Computed values

HSE gives a Cr(Ge) center in rutile GeO2 (P42/mnm, no. 136) (charge -1, spin 3/2, about D2h symmetry, nucleus: Ge with 6 O at 1.84 to 1.92 Å, 3.43 Å from the atom with the most spin, mean of 4 alike) a quadrupole coupling eQVzz/h of ⁷³Ge of 24.7 MHz, a field-gradient asymmetry η of 0.71, a net spin on the atom (in its Voronoi cell) of 0.002 electrons, a net s spin on the atom (in its PAW sphere) of 0.001 electrons and a net p spin on the atom (in its PAW sphere) of 0.001 electrons.